First-principles data

Nb-Ni compound NbNi (P-6m2) by PBE (remark: doubtful: it includes the strain energy of another functional's geometry) -> formation energy per atom 0.07 eV atom⁻¹; vs experiment: NbNi (phase not stated): formation enthalpy = -45.2 kJ/mol
platinum cadmium antimonide (PtCdSb₃) (I4mm) by PET-OMat-S (machine-learned potential) (remark: doubtful: it includes the strain energy of another functional's geometry) -> formation energy per atom 0.06 eV atom⁻¹
Pb₂SSe (R-3m), initial symmetry: Cm (No. 8) by SevenNet-l3i5 (machine-learned potential) -> formation energy per atom -0.55 eV atom⁻¹
Ba₂Au₂CS (P-6m2) by PET-MAD-S 1.6 (machine-learned potential) -> formation energy per atom -0.31 eV atom⁻¹